With B1WC, we obtain for GaAlN2 in R-3m (+1.5% uniaxial strain along [0001]) a calculated E_gap of 3.14 eV.
With r²SCAN, we obtain for Rh2CuGe in Fm-3m, No. 225 a heat of formation of -0.39 eV atom⁻¹.
Calculations on InSbS3 in Pmn2_1, No. 31 with LDA yield a directional harmonic mean hole mass ⟨1/mh*⟩⁻¹ of 1.292 m₀.
With BLYP, we obtain for Hf3Ti2In in Cmmm, No. 65 (at 3 GPa) an electronic DOS in a window of about ±0.2 eV centered on the Fermi energy of 1.256 states/eV per atom.